An O atom (bonded to 1 In, 1 Ga and 1 Zn; 2.57 Å from the defect) at an O vacancy holding two H (charge +2; as one H on metal and a hydroxyl; the missing O was bonded to 2 Ga and 1 Zn; nearest metals Ga at 1.8 Å, Ga at 1.9 Å, Zn at 2.5 Å, Zn at 3.9 Å and Ga at 3.9 Å) in a-InGaZnO4 was studied in HSE06 on r²SCAN geometries (remark: such values missed their lab check; a learned potential made the glass), where its ¹⁷O QCC (C_Q) equals 5.26 MHz.